Computed values

| formula | symmetry | method | enthalpy of formation [eV/atom] |
|---|---|---|---|
| InAl₂GaO₆ | Cm | HSE06 hybrid DFT | -2.4 |